O/Ru(0001) (13 L O<sub>2</sub> at 600 K) by the mean of r2SCAN and BEEF-vdW → adsorption energy of the last O atoms added -2.26 eV, average O adsorption energy -2.55 eV